Computed values

monoclinic In2Al3GaP6 [No. 8]
functional: GGA-PBEsol
remark: doubtful
conduction-band effective mass: 0.23 m_0

Lu2Ge2O7 [C2/m]
functional: r2SCAN meta-GGA
conduction-band effective mass: 0.41 m_0

Cu2ZnBr4 [I-42m]
functional: GGA-PBEsol
conduction-band effective mass: 0.22 m_0

tetragonal Ba2Sr2S3O [No. 139]
functional: r2SCAN meta-GGA
conduction-band effective mass: 0.45 m_0

orthorhombic LaGaSe2 [No. 26]
functional: GGA-PBEsol
conduction-band effective mass: 0.48 m_0

rhombohedral Cs2K2CdAsP [No. 160]
functional: DFT-LDA
conduction-band effective mass: 0.28 m_0

trigonal Ba8CaSe3Te6 [No. 157]
functional: r2SCAN meta-GGA
conduction-band effective mass: 0.40 m_0

monoclinic In3GaAl2P6 [No. 8]
functional: SCAN+rVV10
remark: doubtful
conduction-band effective mass: 0.35 m_0

orthorhombic Cs2AsPS6 [No. 44]
functional: MS1
conduction-band effective mass: 1.22 m_0

monoclinic In5Ga3P4As4 [No. 8]
functional: HSE06 hybrid DFT
conduction-band effective mass: 0.07 m_0

trigonal Ca2PbI6 [No. 162]
functional: DFT-LDA
conduction-band effective mass: 0.88 m_0

orthorhombic Zn3HgS3Se [No. 38]
functional: HSE06 hybrid DFT
conduction-band effective mass: 0.16 m_0

monoclinic PdSiS3 [No. 12]
functional: r2SCAN+rVV10
conduction-band effective mass: 0.54 m_0

HfSSe [C2/c]
functional: rMS-RPBEl
remark: doubtful
conduction-band effective mass: 0.53 m_0

triclinic Re2SSeTe2 [No. 2]
functional: DFT-LDA
conduction-band effective mass: 1.25 m_0

monoclinic SnGeO3 [No. 14]
functional: r2SCAN meta-GGA
conduction-band effective mass: 0.58 m_0

monoclinic ScIn2Ga4AlAs8 [No. 6]
functional: r2SCAN meta-GGA
conduction-band effective mass: 0.07 m_0

trigonal LaPtI [No. 164]
functional: mBEEF
conduction-band effective mass: 1.52 m_0

rhombohedral CsBiSTe [No. 160]
functional: r2SCAN meta-GGA
conduction-band effective mass: 0.19 m_0

monoclinic Ga4Se3S [No. 8]
functional: r2SCAN+D4
remark: doubtful
conduction-band effective mass: 0.39 m_0

Bi2Sb2S3Te3 [Pm], sheet, 2 layers
functional: r2SCAN+D3(BJ)
conduction-band effective mass: 0.15 m_0

orthorhombic K2TlBr3 [No. 71]
functional: DFT-LDA
remark: doubtful
conduction-band effective mass: 0.54 m_0

monoclinic ScIn2Ga2N5 [No. 8]
functional: optB86b-vdW
conduction-band effective mass: 0.19 m_0

rhombohedral Po2Bi2S [No. 166], nanosheet, 2 layers
functional: DFT-LDA
conduction-band effective mass: 0.04 m_0